Computed values

* the reaction CH3C(CH2)2NH2* → CH3C(CH)(CH2)NH2* + H* on Pt(111): r2SCAN+rVV10//rev-vdW-DF2 (remark: the same calculation in rev-vdW-DF2 missed its lab check) activation energy from the adsorbed reactant 1.25 eV
* the reaction Ru(Cp)* → Ru* + (Cp)* on Al-terminated RuAl(100) precovered with 7.4 Al per nm², 1.07 nm² cell: r2SCAN+rVV10//rev-vdW-DF2 (remark: the same calculation in rev-vdW-DF2 missed its lab check on clean surfaces' barriers; DFT didn't follow the whole path) activation energy from the adsorbed reactant 2.42 eV, activation barrier for the back reaction starting from separately adsorbed products 0.43 eV
* W(CO)3* → W(CO)2* + CO* on W(110): r2SCAN+rVV10//rev-vdW-DF2 (remark: the same calculation in rev-vdW-DF2 missed its lab check; only an estimate, as no saddle converged) activation energy from the adsorbed reactant 0.63 eV
* the reaction Ni(cyclo[CCHCHCHCH])(Cp)* → Ni(Cp)* + cyclo[CCHCHCHCH]* on Ni/Si-terminated NiSi(010) (axes b < a < c): RPBE//rev-vdW-DF2 (remark: an adsorbate's ring lies on the surface, and has nearly left its metal; the surface itself rearranges; the barrier may be far too high, as the path may not begin at the reactant's lowest pose; may include a sideways shift of the top layer, which this method favours) activation energy from the adsorbed reactant 0.41 eV
* the reaction Ir(hfac)(CO)2* → Ir(hfac)(CO)* + CO* on Ir(211) precovered with 1.1 hfac per nm², 1.82 nm² cell, hfac: hexafluoroacetylacetonate: rev-vdW-DF2 (remark: this method missed its lab check on clean surfaces' barriers) activation energy from the adsorbed reactant 0.01 eV, TS energy vs. gas-phase reactant -3.92 eV, difference in gas-referenced transition-state energy between the covered and clean surfaces (covered − clean) 0.26 eV
* decomposition of surface-bound BH3 to surface-bound BH2 and H on Rh(211) with 5.6 coadsorbed Cl atoms per nm², 1.07 nm² of surface per periodic cell: optB88-vdW//rev-vdW-DF2 (remark: the same calculation in rev-vdW-DF2 missed its lab check on clean surfaces' barriers; the top lies below the separated reactants or products) activation energy from the adsorbed reactant -0.03 eV, activation barrier for the back reaction starting from separately adsorbed products 0.32 eV, difference in gas-referenced transition-state energy between the covered and clean surfaces (covered − clean) 0.75 eV
* dissociation of adsorbed HCOOH into COOH* and H* on Ru(0001) bearing 1.3 2,3-dimethyl-1,3-butadiene per nm², 1.59 nm² cell, dmbd: 2,3-dimethylbutadiene: optB88-vdW//rev-vdW-DF2 (remark: the same calculation in rev-vdW-DF2 missed its lab check on clean surfaces' barriers) activation energy from the adsorbed reactant 0.30 eV, activation barrier for the back reaction starting from separately adsorbed products 1.14 eV
* N2H4* → NH2NH* + H* on Mo(321) precovered with 1.2 C6H6/nm², 1.67 nm² of surface per periodic cell: optB88-vdW//rev-vdW-DF2 (remark: the same calculation in rev-vdW-DF2 missed its lab check on clean surfaces' barriers) activation energy from the adsorbed reactant 0.57 eV, activation barrier for the back reaction starting from separately adsorbed products 1.75 eV
* Hf(NH3)F3*-to-Hf(NH2)(HF)F2* step over the Hf/N-terminated HfN(100) facet: optB88-vdW//rev-vdW-DF2 (remark: the same calculation in rev-vdW-DF2 missed its lab check) activation energy from the adsorbed reactant 1.73 eV
* reaction AlH2(dmap)* → AlH2* + dmap* on Al/Cu-terminated η2-CuAl(001) (axes b < c < a), dmap: 1-dimethylamino-2-propoxide: RPBE//rev-vdW-DF2 activation energy from the adsorbed reactant 1.72 eV, TS energy vs. gas-phase reactant 0.28 eV
* reaction Al(CH3)F* → Al(CH3)* + F* on Al-terminated D023-ZrAl3(110): RPBE//rev-vdW-DF2 activation energy from the adsorbed reactant 0.38 eV
* reaction Ti(NH3)CpCl* → TiCpCl* + NH3* on N/Ti-terminated TiN(100): rev-vdW-DF2 (remark: this method missed its lab check) activation energy from the adsorbed reactant 0.09 eV
* Cl transfer to the surface, SiCl2OC(CH3)(CHC(CH3)(O))* → SiClOC(CH3)(CHC(CH3)(O))* + Cl*, on Co/Si-terminated CoSi2(110): r2SCAN+rVV10//rev-vdW-DF2 (remark: the same calculation in rev-vdW-DF2 missed its lab check) activation energy from the adsorbed reactant 0.27 eV
* reaction Pt(CO)* → Pt* + CO* on Si-terminated PtSi(011) (axes b < a < c) precovered with 12.7 Pt per nm², 1.58 nm² of surface per periodic cell: rev-vdW-DF2 (remark: this method missed its lab check on clean surfaces' barriers; the surface itself rearranges; the layer rearranges into a lower form than its reference; the layer has a lower arrangement that the search missed; the barrier may be too high, as the path starts above the reactants' lowest state; counts from the reactant's rearranged layer; the top may be too high, as its layer is in a higher form than the reactant's; the layer is metastable) activation energy from the adsorbed reactant 0.80 eV
* surface reaction CHCCHCC(ads) → CCCHCC(ads) + H(ads) on Al/Co-terminated CoAl(110) initially covered with 3.3 I adatoms per nm², 0.91 nm² of surface per periodic cell: RPBE//rev-vdW-DF2 (remark: the barrier may be too high, as the path starts above the reactants' lowest state) activation energy from the adsorbed reactant 1.25 eV, activation barrier for the back reaction starting from separately adsorbed products 1.01 eV, difference in gas-referenced transition-state energy between the covered and clean surfaces (covered − clean) 1.18 eV
* SiOCH(CH3)2* decomposition to CH3CH(CH3)O* + Si* on the mixed Si–Ti termination of Ti5Si3(0001): RPBE//rev-vdW-DF2 (remark: the program warned about an electronic state) activation energy from the adsorbed reactant 0.25 eV
* MoO2Br2* → MoOBr2* + O* on Si-terminated Mo3Si(110) with 8.9 Si/nm² preadsorbed, 1.35 nm² of surface per periodic cell: r2SCAN+rVV10//rev-vdW-DF2 (remark: the same calculation in rev-vdW-DF2 missed its lab check on clean surfaces' barriers) activation energy from the adsorbed reactant 0.39 eV, TS energy vs. gas-phase reactant -2.71 eV, difference in gas-referenced transition-state energy between the covered and clean surfaces (covered − clean) 0.09 eV
* reaction CoO(EtCp)* → Co(EtCp)* + O* on Co(0001): optB88-vdW//rev-vdW-DF2 (remark: the same calculation in rev-vdW-DF2 missed its lab check) activation energy from the adsorbed reactant 0.46 eV
* dissociation of adsorbed TaF5 into adsorbed TaF4 and F on the Cl-covered, Si-terminated TaSi2(10-12) surface (7.9 Cl nm⁻²), 1.53 nm² of surface per periodic cell: RPBE//rev-vdW-DF2 (remark: the surface itself rearranges; the layer rearranges into a lower form than its reference; counts from the reactant's rearranged layer; the top may be too high, as its layer is in a higher form than the reactant's; may include a further rebuilding of the surface; the reactant is unbound in this method, so this means little) activation energy from the adsorbed reactant 2.57 eV
* reaction Cu(dmap)2* → Cu(dmap)* + dmap* on Al-terminated θ-CuAl2(001) precovered with 21.9 Cu per nm², 1.83 nm² cell, dmap: 1-dimethylamino-2-propoxide: r2SCAN+rVV10//rev-vdW-DF2 (remark: the same calculation in rev-vdW-DF2 missed its lab check on clean surfaces' barriers; the surface itself rearranges; a bond is so stretched that an adsorbate may be little more than its pieces; the layer has a lower arrangement that the search missed; the saddle has no imaginary mode on a rigid slab; the layer rearranges into a lower form than its reference; the layer is metastable) activation energy from the adsorbed reactant 0.23 eV
* dissociation of adsorbed SiClCH3 into adsorbed SiCH3 and Cl on Mo/Si-terminated tetragonal MoSi2(110): r2SCAN+rVV10//rev-vdW-DF2 (remark: the same calculation in rev-vdW-DF2 missed its lab check) activation energy from the adsorbed reactant 0.03 eV
* the reaction Ni(CO)4* → Ni(CO)3* + CO* on Al-terminated Ni2Al3(10-11): RPBE//rev-vdW-DF2 activation energy from the adsorbed reactant 0.23 eV, TS energy vs. gas-phase reactant -0.14 eV
* *CH3CHCH → *CH2CHCH + *H on NiAl(100) (Al-terminated): RPBE//rev-vdW-DF2 activation energy from the adsorbed reactant 1.08 eV
* *CH2CHCH → *CHCHCH + *H on Mo5Si3(110) (Si-terminated): optB88-vdW//rev-vdW-DF2 (remark: the same calculation in rev-vdW-DF2 missed its lab check) activation energy from the adsorbed reactant 0.90 eV
* cyclo[CH(CH3)CH2CH2CH2CH2]* + * → cyclo[C(CH3)CH2CH2CH2CH2]* + H* on Si-terminated ZrSi2(021), Miller indices referred to axes with c < a < b: rev-vdW-DF2 (remark: this method missed its lab check) activation energy from the adsorbed reactant 1.12 eV, TS energy vs. gas-phase reactant 0.62 eV
* reaction RhF6* → RhF5* + F* on Si-terminated MnP-type RhSi(011) (axes b < a < c) precovered with 7.6 I per nm², 1.58 nm² of surface per periodic cell: r2SCAN+rVV10//rev-vdW-DF2 (remark: the same calculation in rev-vdW-DF2 missed its lab check on clean surfaces' barriers; the layer rearranges into a higher form than its reference, and a lower one may exist) activation energy from the adsorbed reactant 0.27 eV, difference in gas-referenced transition-state energy between the covered and clean surfaces (covered − clean) 2.25 eV
* reaction IrCl(CO)3* → IrCl(CO)2* + CO* on Si-terminated IrSi(011) (axes b < a < c) precovered with 7.6 Cl per nm², 1.57 nm² of surface per periodic cell: r2SCAN+rVV10//rev-vdW-DF2 (remark: the same calculation in rev-vdW-DF2 missed its lab check on clean surfaces' barriers; a bond is so stretched that an adsorbate may be little more than its pieces; the layer rearranges into a higher form than its reference, and a lower one may exist; an adsorbed state may be short-lived; it may split as it lands) activation energy from the adsorbed reactant 0.35 eV
* TiSi2(131) surface step CH3CCH2(ad) → CH3CCH(ad) + H(ad) (Strukturbericht C54, Si/Ti-terminated, cell edges a < b < c): r2SCAN+rVV10//rev-vdW-DF2 (remark: the same calculation in rev-vdW-DF2 missed its lab check) activation energy from the adsorbed reactant 0.45 eV
* the reaction Ta(CH3OH)(CH3O)2(NH2)* → Ta(CH3O)2(NH2)* + CH3OH* on N-terminated ε-TaN(10-11): optB88-vdW//rev-vdW-DF2 (remark: the same calculation in rev-vdW-DF2 missed its lab check) activation energy from the adsorbed reactant 0.34 eV
* decomposition of Co(CO)3(NO)* to Co(CO)3* + NO* on CO-covered Co/Si-terminated CoSi(100) at 3.4 CO/nm², 1.17 nm² of surface per periodic cell: optB88-vdW//rev-vdW-DF2 (remark: the same calculation in rev-vdW-DF2 missed its lab check on clean surfaces' barriers; an adsorbed state may be short-lived; it may split as it lands; the barrier may be too high, as the path starts above the reactants' lowest state) activation energy from the adsorbed reactant 0.52 eV